{"formula": "C₈H₁₈N₂O₁₂Se₂V₂", "sg": "No. 2", "xc": "r²SCAN+U+rVV10", "mean Bader charge (N) [e]": -1.09, "mean Bader charge (H) [e]": 0.14, "mean Bader charge (V) [e]": 2.15, "mean Bader charge (C) [e]": 0.61, "mean Bader charge (O) [e]": -1.14, "mean Bader charge (Se) [e]": 2.09}
{"formula": "Al₃Pd₄La₂Si", "sg": "No. 115", "xc": "r2SCAN", "mean Bader charge (La) [e]": 1.57, "mean Bader charge (Pd) [e]": -1.86, "mean Bader charge (Al) [e]": 1.44, "mean Bader charge (Si) [e]": -0.04}